Task: estimate the r2SCAN meta-GGA result for Y,Ta-codoped polar orthorhombic HfO$_{2}$ (Pca2₁) with 6.25% Y and 6.25% Ta on the cation sites ((001) film at -2% biaxial strain, one quasi-random Hf28Y2Ta2O64 cell, single domain, axis 1 the long one and 3 along the polarization as counted from fluorite) (remark: not checked against measurements).
Answer: C$_{44}$ 98 GPa, C$_{55}$ 103 GPa and C$_{66}$ 152 GPa

Q: What does PBEsol at r2SCAN's lattice give for a boron-on-gallium substitution neighboring a fluorine-on-nitrogen substitution in gallium nitride (charge 0, C3v symmetry, local vibrational mode: the 3rd highest of 5) (remark: may lie within the host's longitudinal optical band)?
A: The harmonic vibrational frequency is 762 1/cm.

Q: What does r2SCAN on r2SCAN+rVV10 geometries give for an O atom (in CO; bonded to C) of the adsorbed product of the step W(CO)5* → W(CO)4* + CO* (earlier: W(CO)6 dissociates at its bond to CO) on bare Rh(111) (coverage 1.01 per nm²) (remark: the product may have lower forms)?
A: The Bader atomic charge q(O) in the electronic ground state is -1.07 e, the atoms-in-molecules (AIM) charge on O with the core vacancy present and its charge counted is -0.71 e and the screening electrons gained by the adsorbate with the core hole (Bader count, which overstates charge transfer) is 0.92.

Task: estimate the ωB97M-V//PBE0-D3(BJ) result for the gas-phase reaction SnMe4 + NH3 → SnMe3(NH2) + CH4 (remark: not checked against measurements; the barrier from the reactants' complex may be much higher).
Answer: one-step enthalpic barrier at 298 K, measured from the isolated reactants 172.0 kJ mol⁻¹, one-step Gibbs free energy barrier at 298 K and 1 bar relative to the separated reactants 212 kJ mol⁻¹, one-step Gibbs free energy barrier at 500 K and 1 bar relative to the separated reactants 238 kJ mol⁻¹ and one-step Gibbs free energy barrier at 700 K and 1 bar relative to the separated reactants 264 kJ mol⁻¹

Q: What does r2SCAN on HSE06 geometries give for the boron interstitial in baddeleyite-type hafnia (charge -2, spin 1/2, about C1 symmetry, nucleus: B with 1 O at 1.48 Å and 5 Hf at 2.26 to 2.83 Å, part of the defect and with the most spin) (remark: this charge is never the stable one; in a test radical the isotropic part was over 25% off the all-electron value)?
A: The isotropic component of the boron-11 hyperfine interaction is 58.1 MHz and the ¹¹B anisotropic hyperfine constant b (A∥ = a + 2b) is 28.6 MHz.

Task: estimate the PBE0-D3(BJ) on r2SCAN+rVV10 geometries result for the reaction Si-H + H2O → Si-OH + H2 of one molecule with one Si-H bond in a-SiCN:H with 21 at.% H (modeled as Si$_{46}$N$_{32}$C$_{26}$H$_{28}$) (lowest found in a search over such bonds) (remark: the same calculation in r2SCAN+rVV10 missed its lab check on reaction energies; the glass is a bond-switching model; this glass's gap and easiest reactions may be those of defects).
Answer: E$_{products}$ − E$_{reactants}$ (free molecule and empty glass as reactants, byproduct removed to the gas phase) -1.21 eV

Task: estimate the transition-state theory on optB88-vdW//r2SCAN+rVV10 result for the reaction C2H2N3* + H* → triazole at a full inhibitor layer of 1,2,4-triazole (bound by triazole + OH* → C2H2N3* + H2O; 2.7 per nm²) on a-Al$_{2}$O$_{3}$ with an OH site density of 7.2 sites/nm² (1.11 nm² cell) (remark: r2SCAN+rVV10 missed its lab check on layers' densities and losses; one patch of a glass that a learned potential made; the slab has a lower form; with estimated vibrations).
Answer: log10 of the forward rate constant in s⁻¹ at 250 °C -7.6

Q: What does PBEsol on HSE06 geometries give for manganese at a substitutional site in silicon (charge -1, spin 2, about Cs symmetry, nucleus: Si with 3 Si at 2.33 to 2.36 Å and 1 Mn at 2.47 Å, 2.47 Å from the atom with the most spin) (remark: may be spin-contaminated; the isotropic part lacks core polarization)?
A: The Fermi-contact hyperfine coupling a for silicon-29 is 27.2 MHz and the ²⁹Si dipolar hyperfine coupling T (A∥ = a$_{iso}$ + 2T) is 2.72 MHz.

Q: What does ωB97M-V//r2SCAN+rVV10 give for the reaction In(CH3)2* + F* + CH4(g) → In(CH3)3* + HF(g) at a top In atom (originally bonded to 3 O and 3 F) on fluorinated bixbyite In$_{2}$O$_{3}$(111) with 3.4 F/nm² (1.78 nm² cell) (remark: not checked against measurements; a state may be metastable)?
A: The energy of reaction for ligand uptake is 2.36 eV.

Q: What does r2SCAN+rVV10 give for a free-standing (110) slab of tetragonal (P42/nmc) Hf$_{0.5}$Zr$_{0.5}$O$_{2}$ with 4 cation layers (indexed on a 3.6 × 3.6 × 5.2 Å cell, Hf and Zr in alternate planes, with 2 × (O replaced by 2 F) on each face per 26 Å² cell) (remark: not checked against measurements; the film left that phase as it relaxed, and what it became depends on the search)?
A: The average bond distance in metal layer 1 counting inward from the surface (mean of top and bottom) is 2.082 angstrom and the average bond distance in metal layer 2 counting inward from the surface (mean of top and bottom) is 2.117 angstrom.

Q: What does r2SCAN on PBEsol geometries give for substitutional Sn (W site) at the 1/2⟨111⟩ dislocation of edge character in tungsten [Im$\bar{3}$m] (Burgers vector 1/2⟨111⟩, line along ⟨112⟩, glide plane (110), one defect per 7.7 Å of line) (remark: this method missed its lab check)?
A: The segregation energy to the dislocation, sign chosen so that positive means attraction is 1.69 eV.

Task: estimate the transition-state theory on HSE06-D3(BJ) on r2SCAN+rVV10 geometries result for one Cl atom on free-standing pristine monolayer 1H-WS2 (remark: not checked against measurements; the atom probably desorbs more easily than it passes; rough, by a factor of ten or more; no tunnelling).
Answer: log10 of the rate constant in s⁻¹ for crossing the barrier through the sheet from the landing site at 25 °C -131.3 and log10 of the rate constant in s⁻¹ for crossing the barrier through the sheet from the landing site at 400 °C -52.2

Q: What does r2SCAN on r2SCAN+rVV10 geometries give for a W atom (in F5W; bonded to 5 F, and to C of the surface) of reacted WF6 (split into CH3F5W (with CH3 from the slab, with no bond to the surface) and F (on Si)) on CH$_{3}$-capped (101) facet of SiO$_{2}$ in the α-cristobalite phase with 4.9 Si–CH$_{3}$ bonds per nm² (coverage 0.61 per nm²) (remark: other products may be lower)?
A: The Bader atomic charge q(W) in the electronic ground state is 3.10 e.

Q: What does r2SCAN meta-GGA give for self-trapped holes (a peroxide at charge +2) in amorphous In-Ga oxide (In:Ga = 1:5) (on atoms within a few Å of an O site at the top of the valence band, originally bonded to Ga at 1.82 Å, Ga at 2.07 Å, In at 2.08 Å, Fermi level at the conduction band minimum, against the perfect film) (remark: a learned potential made the glass; not checked against measurements, and a related check on crystals missed; a single hole may be bound too weakly; one site in one model; a lower form of another sort isn't counted)?
A: The defect formation energy, q = +1 is 2.00 eV.

Q: What does RPBE give for N solute at the CSL-matched Ir(111)‖Ti(0001) interface (one solute atom per 1.02 nm², matched at 16:13 surface cells, rotated by 13.9°, Ti strained by 2.7% and 2.7%) (remark: not checked against measurements; an idealized interface, with no sites tried inside the Ti; the interface's composition is only metastable; a lower structure may exist)?
A: The energy change on moving the solute from an interstitial site in bulk Ir to the most stable segregation site is -4.71 eV.

Q: What does r2SCAN-D4//ωB97X-D3(BJ) give for dissociative electron attachment to gas-phase MnI(CO)3 yielding I⁻ and Mn(CO)3 (remark: not checked against measurements; the double hybrid and the other functionals disagree; a ground state's spin is unsure)?
A: The thermochemical threshold E$_{th}$(0 K) is 0.10 eV.

Q: What does RPBE//r2SCAN+rVV10 give for the reaction Mo(PhEt)2 → Mo(PhEt)* + PhEt* (Mo(PhEt)2 = bis(ethylbenzene)molybdenum) on bare Mo(110) slab (1.12 nm² cell) (remark: not checked against measurements; a structure isn't fully relaxed)?
A: The reaction energy from the separated reactants to the adsorbed products is -1.52 eV.

Q: What does r2SCAN + SOC give for lead tantalum sulfide (PbTa$_{3}$S$_{6}$) [P6$_{3}$/mcm] (r2SCAN structure)?
A: The ρ₀λ product along a (constant mean free path approximation) is 27.0 ×10⁻¹⁶ Ω m², the ρλ along the c axis at constant λ is 505 ×10⁻¹⁶ Ω m² and the ρλ (constant λ, from direction-averaged σ) is 39.5 ×10⁻¹⁶ Ω m².

Q: What does r2SCAN-D4//ωB97X-D3(BJ) give for dissociative ionization of gas-phase RuH$_{2}$(CO)$_{4}$ by electron impact to give RuH(CO)$_{4}$⁺ + H + 2e⁻ (remark: not checked against measurements)?
A: The thermochemical threshold E$_{th}$(0 K) is 10.16 eV.

Task: estimate the DD-RSH-CAM result for an arsenic-on-oxygen substitution in paratellurite (tellurium dioxide).
Answer: nearest-neighbour distance d$_{NN}$ of As (neighbour: O), charge +3 1.75 angstrom, As displacement from the ideal lattice site, charge state +3 1.03 angstrom, nearest-neighbour distance d$_{NN}$ of As (neighbour: Te), charge -1 2.48 angstrom and As displacement from the ideal lattice site, charge state -1 0.65 angstrom

Q: What does r2SCAN-D4//ωB97X-D3(BJ) give for gaseous TiCl2(OH)⁻ (triplet, anion of: dichloro(hydroxo)titanium) (remark: the singlet is spin-contaminated, so the true gap may differ much; a structure keeps a stray imaginary mode)?
A: The ΔE(triplet → singlet) excluding zero-point energy is 0.18 eV.

Task: estimate the PBEsol + Landauer transport result for Cu at the Σ5 (210)[001] symmetric tilt grain boundary in fcc Ir (substituting for Ir, 3.03 solute atoms per nm²) (remark: the same calculation in r2SCAN missed its lab check on pure metals' clean boundaries; may not be converged).
Answer: excess specific resistance relative to the clean boundary 0.271 fΩ m², areal resistance 0.719 fΩ m², electron reflection coefficient R (mean) 59.7 % and area-normalised Landauer conductance, G/A 0.8307 ×10¹⁵ S/m²

Task: estimate the scalar-relativistic PBE0 result for the rhodium–tantalum neutral-atom pair in isolation (lowest electronic state found, relative to the separate atoms) (remark: not checked against measurements).
Answer: interaction potential at an internuclear distance of 0.35 Å 10874.2 eV, interaction potential at an internuclear distance of 0.4 Å 7430.8 eV, interaction potential at an internuclear distance of 0.45 Å 5159.8 eV, interaction potential at an internuclear distance of 0.5 Å 3624.8 eV, interaction potential at an internuclear distance of 0.6 Å 1927.7 eV and interaction potential at an internuclear distance of 0.7 Å 1094.2 eV

Q: What does PBE0-D3(BJ) on r2SCAN+rVV10 geometries give for the reaction Si-C + HF → Si-F + H-C of one molecule with one Si-C bond in H-containing amorphous SiOCN (11 at.% H, simulated as Si$_{40}$O$_{40}$N$_{18}$C$_{10}$H$_{14}$) (at one 1.98 Å bond picked for a low transition state, with the attacked Si bonded to 2 O, 1 N and 1 C, and the leaving C to 2 H and 2 Si at angles of 97°, 109° and 140° to the bond) (remark: the glass is a bond-switching model)?
A: The calculated Γ-point band gap of the cell before the molecule is introduced is 6.46 eV, the calculated band gap E$_{g}$ of the simulation cell (Γ point, pre-reactive complex) is 6.51 eV, the calculated transition-state band gap at Γ is 6.46 eV and the calculated zone-centre energy gap of the cell at the product geometry is 6.57 eV.